DFT results

Formula; Symmetry; System; Functional; Remark; Result
Sc4Zr9S24; P-3m1; -; r²SCAN+rVV10; -; magnetic moment per atom 0.00 Bohr magnetons per atom
rhombohedral Al7Ge6Si3Te8; R3m; -; optB86b-vdW; -; ΔHf -0.19 eV atom⁻¹
tetragonal Ti5Os2O2; I4/mmm; -; DFT-r2SCAN; -; calculated band gap 0.00 eV
cubic Ce2Ac2O7; Fd-3m; (110) face; r²SCAN+rVV10; may be polar; E_surf 1.30 J m-2
rhombohedral MgGe4Te2; R-3m; -; r²SCAN+rVV10; -; bulk modulus B0 55 GPa
Mg2In2SeS4; P-3m1; -; r²SCAN+rVV10; -; "shear modulus μ 20 GPa; Young's modulus E 53 GPa"
Ba3Lu4O9; R32; -; DFT-r2SCAN; -; "mass per unit volume 8.06 g/cm3; signed distance to the hull of all other phases (positive above) 8 meV per atom; cohesive energy (E_coh) 6.54 eV atom⁻¹"
rhombohedral Ga7Te10; R32; -; G₀W₀@r²SCAN; -; calculated G₀W₀ quasiparticle band gap 1.82 eV
Sc3Mo2Si3; P63/mcm; -; DFT-r2SCAN; -; ΔHf -0.70 eV atom⁻¹
Ga2SeS; P63mc; (0001) surface; r²SCAN+rVV10; -; E_surf 0.13 J m-2
tetragonal NaTl8YTe6; I4/m; -; r²SCAN+rVV10; -; "shear modulus μ 15 GPa; Young's modulus E 38 GPa"
monoclinic Pt3Si; C2/m; (110) face; DFT-r2SCAN; -; E_surf 1.50 J m-2